* Sr2Rh2GeSi (P4mm, tetragonal): r2SCAN meta-GGA reflectance at 589 nm 45.53 %, refractive index at 589 nm 2.037, extinction coefficient at 589 nm 2.395, refractive index at 193 nm 1.410, extinction coefficient at 193 nm 1.281
* Zr3Ru (Pm-3n): DFT (PBEsol) reflectance at 589 nm 67.53 %, refractive index at 193 nm 1.314, extinction coefficient at 193 nm 2.514